DFT results

formula & space group & theory & shear modulus G [GPa] & E [GPa] & negative ratio of transverse to axial strain & mass density [g/cm3] & hydrostatic bulk modulus [GPa] & universal anisotropic index & lab value \\
\hline
K₂Be(SeO₄)₂·2H₂O & P2₁/c & r2SCAN & 13.2 & 34.0 & 0.28 & 2.69 & 26.0 & 0.81 & - \\
NaCl-type lutetium monosulfide & - & r2SCAN & 50.3 & 131 & 0.30 & 8.92 & 111 & 3.7 & - \\
TaNiRhZn & I4̄m2 & r2SCAN & 70.1 & 190 & 0.36 & 12.4 & 222 & 4.3 & - \\
NbW₃Te₆Se₂ & Pmm2 & r²SCAN+rVV10 & 30.6 & 74.1 & 0.21 & 8.75 & 35.3 & 2.6 & - \\
orthorhombic perovskite sodium antimonate & - & r2SCAN & 107 & 259 & 0.21 & 5.67 & 149 & 0.20 & NaSbO3 (brizziite, R-3): density 4.95 g/cm³ (calculated from X-ray cell) \\
Ti4WCo5 & P4/mmm & r2SCAN & 93.2 & 238 & 0.28 & 8.32 & 178 & 0.05 & - \\
W3Mo & Cm & r2SCAN & 153 & 395 & 0.29 & 17 & 309 & 0.06 & - \\
La₂Rh₃Sn₅ & Ibam & r2SCAN & 37.7 & 101 & 0.34 & 8.61 & 102 & 0.30 & - \\
Sc3NbMn8 & P1 & r2SCAN & 61.2 & 141 & 0.15 & 5.65 & 68.1 & 0.07 & - \\
MgAg2Zn & Fm-3m & r2SCAN & 27.8 & 75.4 & 0.36 & 7.66 & 88.3 & 6.0 & - \\
La₂Ag₃Zn₄Ga & P4̄m2 & r2SCAN & 11.4 & 32.6 & 0.43 & 7.48 & 76.5 & 2.4 & - \\
K₂Co(SeO₄)₂·2H₂O & P1̄ & r²SCAN+U & 17.6 & 45.0 & 0.28 & 3.21 & 29.9 & 1.4 & - \\
ordered Sr₀.₈Ca₀.₂Te & I4/mmm & r²SCAN+rVV10 & 23.9 & 59.0 & 0.24 & 4.73 & 37.4 & 0.92 & - \\
TiTaPdPt & P4mm & r2SCAN & 74.4 & 199 & 0.34 & 13.7 & 202 & 1.6 & - \\
Zr₂Mo₃Mn & R3̄m & r2SCAN & 65.3 & 173 & 0.33 & 8.20 & 166 & 0.15 & - \\
BaYPd2P2 & P-3m1 & r2SCAN & 41.5 & 108 & 0.31 & 6.45 & 91.4 & 0.29 & - \\